First-principles data

Formula	Space group	System	Functional	Calculated band gap [eV]	lab value
LaAgOS (lanthanum silver oxysulfide)	P4/nmm	-	PBE0	3.12	-
VWCN	P3m1	+1.6% axial strain along [112̄0] at fixed cross-section	PBEsol+DMFT	0.00	-
Sr2ZnCd3Pb2Si2	C2	-	HSE06 hybrid DFT	0.00	-
Y₃InS₆	R3	-	HSE06 hybrid DFT	2.89	-
Ni₂SiO₄ (nickel orthosilicate)	Fd3̄m	+0.8% (110) biaxial strain	r²SCAN+rVV10	2.35	-
RaAu2I6	I4/mmm	-	HSE06 hybrid DFT	0.00	-
monoclinic CaGe₂O₅	-	[010] axis strained uniaxially by -2%	DFT (PBEsol)	2.78	-
perovskite KTO	-	[001] axis strained uniaxially by -1.2%	PBEsol0	4.22	unstrained KTaO3 (perovskite, Pm-3m): band gap 3.5 eV (approximate)
Sc₂PdAu	Fm3̄m	-	HSE06 hybrid DFT	0.00	-
fluorite cerium dioxide	-	+1.5% axial strain along [001] at fixed cross-section	M05	4.35	unstrained CeO2 (Fm-3m): band gap 3.2 eV (approximate value)
Ag₃SbTe₃	R3c	-	GW (G₀W₀@r²SCAN)	1.00	-
antifluorite Mg2Ge	Fm-3m	-	HSE06 hybrid DFT	0.52	band gap 0.57 eV
In₅Ga₂P₅As₂	R3m	+0.75% (0001) biaxial strain	RS-DDH	0.68	-
L12 TiNi3	Pm-3m	-	TM	0.00	-
Sn₂O	P3̄m1	-	DFT (PBEsol)	0.00	-
zinc blende cadmium telluride	-	-	HSE06 hybrid DFT	1.51	band gap 1.45 eV (cubic)
AcZn₂VN₄	I4̄2m	[001] axis strained uniaxially by -1%	HSE06 hybrid DFT	2.39	-
SnSi3	R-3m	+1.5% biaxial strain in the (0001) plane	HSE12s	0.71	-
LiLaTe₂	P3m1	-	HSE06 hybrid DFT	2.32	-
Zr₃S₂Se₄	P3m1	-	CAM-B3LYP	3.50	-
Ti₄GaSn	P6̄m2	-4.5% (112̄0) biaxial strain, out-of-plane dimension fixed	HSE06 hybrid DFT	0.00	-
Ti₃ZnCo₂	P4/mmm	-	BLYP	0.00	-
Ti2VC	P63/mmc	-	PBEsol+SOC	0.00	-
LaAu₂Si₂	I4/mmm	-	optPBE-vdW	0.00	-
CaTlSeI	R3m	-	HSE06 hybrid DFT	2.76	-
FeNi₂S₄	C2/m	-	optB86b-vdW	0.00	-
zircon-type gadolinium arsenate	-	-	DFT (PBEsol)	3.65	-
Cs₂AgPBr₆	Fm3̄m	-	DFT-LDA	0.37	-
SnGeO₃	R3m	-	BEEF-vdW	0.00	-
B11 TiAu	P4/nmm	[110], [001] shear strain component = +1.12%	HSE06 hybrid DFT	0.00	-
InB₅P₆	R3	-	HSE06 hybrid DFT	1.72	-
CaPt₂Zn₃	P6/mmm	-	HSE06 hybrid DFT	0.00	-